Calculated properties

| Crystal | Symmetry | System | Method | Remark | Effective mass of electrons [m_0] |
|---|---|---|---|---|---|
| Ta2WMoO11 | No. 160 | 2D form, 2 ML | rVV10 | - | 0.62 |
| Ba2AgSbO6 | No. 87 | - | DFT (LDA) | - | 2.14 |
| ordered Sr0.5Ca0.5I2 | No. 10 | 2D form, 2 ML | HSE06+D3 | doubtful | 0.52 |
| Sr3CaSn2O8 | Amm2 | - | DFT (PBEsol) | - | 0.35 |
| LaY3O6 | No. 8 | - | DFT (r2SCAN) | doubtful | 1.12 |
| Zn5In2Te6Se2 | No. 8 | - | DFT (r2SCAN) | - | 0.14 |
| PbMn2I6 | No. 12 | - | r2SCAN+rVV10 | - | 1.30 |
| ordered Sb2Te0.5Se2.5 | No. 8 | - | r2SCAN+rVV10 | doubtful: the gap is so narrow that the bands may be inverted | 0.41 |